Bi2PbAgTe4 in P2/m (at 2 GPa) was studied in LDA, where its density of states within about 0.2 eV of the Fermi energy equals 0.429 states/eV per atom.